Calculated properties

When an O atom (bonded to 1 In, 2 Ga and 1 Zn; 3.56 Å from the defect) at an O vacancy (charge +2; the missing O was bonded to 1 In, 1 Ga and 2 Zn; nearest metals Zn at 2.1 Å, Zn at 2.3 Å, In at 2.4 Å, Ga at 2.4 Å and Zn at 3.3 Å) in amorphous In-Ga-Zn oxide (In:Ga:Zn = 2:1:3) is calculated with HSE06 on r2SCAN geometries (remark: such values missed their lab check; a learned potential made the glass), the oxygen-17 quadrupolar coupling C_Q is 2.35 MHz.

We ran ωB97M-V/SMD//B3LYP-D4 with 12 explicit outer waters on the ligand-exchange equilibrium [WO3(OH)]⁻ + C4H6O5 ⇌ [WO2(C4H4O5)(OH)]⁻ + H2O in water (ligand, in any protonation state: L-malate) (remark: not checked against measurements, and ωB97M-V/SMD's mean absolute error on binding constants is 2.5 log units) and found that its log Keq at 25 °C is 10.0 and its ΔG°_rxn(25 °C) is -56.9 kJ mol⁻¹.

We ran PBEsol on HSE06 geometries on the complex formed by Hf-site Zr and Hf-site Zr in monoclinic HfO2 in P21/c (charge -1, spin 1/2, about C1 symmetry, nucleus: Zr with 7 O at 2.09 to 2.30 Å, part of the defect and with the most spin) (remark: not checked against measurements) and found that its ⁹¹Zr nuclear quadrupole coupling constant (NQCC) is -17.3 MHz.

We ran HSE06 on a V_O–F complex near the m-HfO2(001)/a-SiO2 interface (within monoclinic HfO2, 0.7 Å away from interface no. 1) (remark: one site in one model) and found that its net magnetic moment (spin only) in charge state +1 is 0.00 μB, its d(F–Hf), shortest bond of the F atom, q = +1 is 2.048 angstrom and its atomic charge of F in the intrinsic atomic orbital basis, charge state +1 is -0.45 e.

When fcc Au symmetric tilt Σ5 (210)/[001] GB with S solute (1 solute atom per 0.76 nm²) is calculated with RPBE (remark: only its sign in r2SCAN was checked against measurements), the Rice-Wang change in work of separation per solute atom, solute left in its as-cleaved position (negative if embrittling) is -1.13 eV.

We ran r2SCAN on cubic Al2Pt in Fm-3m (CaF2-type, uniaxial tensile stress along [100] superimposed on a fixed hydrostatic pressure of 8 GPa, other stresses relaxed, stress and strain measured from the pressurized state) (remark: past the first instability in r2SCAN) and found that its d(Al–Al) (most elongated Al–Al bond, tensile strain ε = 10%) is 3.190 angstrom, its d(Al–Al) (most elongated Al–Al bond, tensile strain ε = 12.5%) is 3.263 angstrom, its d(Al–Al) (most elongated Al–Al bond, tensile strain ε = 15%) is 3.335 angstrom, its d(Al–Al) (most elongated Al–Al bond, tensile strain ε = 17.5%) is 3.408 angstrom, its d(Al–Al) (most elongated Al–Al bond, tensile strain ε = 20%) is 3.480 angstrom and its d(Al–Al) (most elongated Al–Al bond, tensile strain ε = 22.5%) is 3.553 angstrom.

We ran r2SCAN+rVV10 on one B atom on free-standing monolayer h-BN with a six-atom hole (one ring) whose 6 rim atoms each carry one H (at the transition state for passing through) (remark: bonds of the sheet break open; changing places with one of the sheet's atoms may be far easier) and found that its max. atomic displacement (sheet) is 1.17 angstrom, its energy cost of deforming the sheet is 4.38 eV and its net spin moment is 1 μB.

When clean Si0.5Ge0.5(100)-p(2×2) with asymmetric dimers after uptake of 13.1 H/nm² (1.23 nm² surface cell) is calculated with r2SCAN+rVV10 (remark: a rebuilt layer, which a real surface needn't reach; one random arrangement of the alloy), the average Bader charge, before surface modification, on surface Si atoms that receive 1 added H is 0.18 e, the mean QTAIM (Bader) atomic charge of surface Si in the modified surface, 1 added H attached is 0.92 e, the average intact back-bond distance to Ge and Si prior to modification, for surface Si subsequently coordinated by 1 added H is 2.418 angstrom and the average length of intact back bonds to Ge and Si after modification, for surface Si bonded to 1 added H is 2.386 angstrom.

When a 2-atom Fe cluster on bare GaN(10-10) (lowest form found, unreacted with the surface) is calculated with r2SCAN+rVV10 (remark: this method missed its lab check), the excess energy per atom relative to the bulk metal is 1.72 eV and the average energy per atom needed to remove all atoms of the cluster from the surface to vacuum as free atoms is 3.17 eV.

We ran PBEsol on the band of the N-C stretch of CH2 bonded to C and N (mixed with the C-C stretch of CH3 bonded to C; the lower in wavenumber of 2 such; one mode per cell) at the reacting site after the step O-H* + Hf(NEtMe)4 → O-Hf(NEtMe)3* + HNEtMe on (2×1)-reconstructed Si(100) surface with each dimer capped by one OH and one H and all OH on the same side of the row (cell area 1.2 nm²) (remark: the product may have lower forms) and found that its bond length averaged over the stretching bonds is 1.468 angstrom.

We ran PBEsol on diffusion of the N self-interstitial along the (10-11) twin boundary in WC-type TaN (remark: not checked against measurements) and found that its migration barrier Em, [1-210] direction is 2.18 eV, its migration barrier Em, [10-1-2] direction is 2.92 eV, its minimum migration barrier over directions, relative to the bulk value is -0.04 eV and its migration barrier in the easiest direction minus the bulk's, plus the segregation energy is -3.99 eV.

When Y on Al's site next to a vacancy of Al in wurtzite AlN in P63mc (charge -2, spin 1/2, about Cs symmetry, nucleus: N with 3 Al at 1.81 to 2.06 Å and 1 Y at 2.17 Å, 2.91 Å from the atom with the most spin) is calculated with HSE06, the smallest-magnitude principal value of the ¹⁴N hyperfine tensor is 3.95 MHz, the intermediate-magnitude principal value of the ¹⁴N hyperfine tensor is 4.03 MHz, the principal ¹⁴N hyperfine coupling constant of largest magnitude is 11.4 MHz and the core spin-polarisation contribution to the ¹⁴N Fermi contact term is -2.27 MHz.